{"formula": "Ag₂SrSiTe₃Se", "sg": "P1", "xc": "HSE", "calculated Eg^dir [eV]": 0.730, "orientationally averaged effective hole mass (harmonic average) [mₑ]": 0.294}